DFT results

Rb3Mg2Cl7 [I4/mmm] by r2SCAN+rVV10 → mean refractive index change per unit pressure 12.70 10⁻³ per GPa, stress-optical constant C_max 4.13 per TPa, maximum M2 (longitudinal acoustic mode) 4.19 10⁻¹⁵ s³/kg, Brillouin figure (n⁷p²/ρv)_max 118 10⁻⁹ m² s/kg
double perovskite TaDyBa2O6 [I4/m] by PBEsol, fully quasi-harmonic → average linear CTE at 300 K from full quasi-harmonic PBEsol calculations 10.5 ppm/K
NbNBr2 [Imm2] by r2SCAN+rVV10 → crystallographic density Dx 4.60 g/cm^3, cohesive energy 4.40 eV/atom
SnNb2S4 [R-3m] by linear response in r2SCAN → electron-phonon interaction constant λ 1.14
GaTaOs2 [Fm-3m] by DFT (r2SCAN) → magnetic moment 0.00 Bohr magnetons per atom
YNi2Zn3 [P6/mmm] by DFT (r2SCAN) → 300 K resistivity of 8-nm-wide square nanowires calculated with the r²SCAN functional 14.6 μΩ-cm
CoCuLi2O4 [P2/m] by r2SCAN+U → volume per atom 8.2 Å³/atom
BiSnKAs2 [P3m1] by r2SCAN+rVV10 → magnetic moment 0.00 Bohr magnetons per atom
ordered Na0.5Li1.5ZnI4 [R-3m] by r2SCAN+rVV10 → theoretical lowest direct bandgap 2.62 eV
Rb4BaBi2 [R3m] by DFT (r2SCAN) → magnetic moment 0.00 Bohr magnetons per atom
Au3Lu [I4/mmm] by DFT (PBEsol) → logarithmic average phonon frequency ω_log 7.5 meV, λ⟨ω²⟩ 29 meV²
ZnWO2Cl4 [I-4m2] by r2SCAN+D4 → magnetic moment 0.00 Bohr magnetons per atom